Simulation summary

formula, system, theory, remark, result
"NH₂- and NH-covered beta-phase Si₃N₄(0001) (6.0 and 6.0 per nm², respectively)", "C atom (in C2H6Ga; bonded to 3 H and Ga; one of 2 alike) of the adsorbed product of the step N-H* + GaMe3 → N-GaMe2* + CH4, coverage = 0.67/nm2", HSE06 ΔSCF on r2SCAN+rVV10 geometries, not checked against measurements; the product may have lower forms, core-level C 1s binding-energy shift (relative to C bonded to 3 H and Ga in gaseous GaMe3) -1.09 eV
gas-phase ion-pair formation e⁻ + Si(vinyl)2 → Si(vinyl)⁺ + C2H3⁻ + e⁻, -, B2GP-PLYP-D3(BJ)//ωB97X-D3(BJ), not checked against measurements, thermochemical threshold energy at 0 K 9.79 eV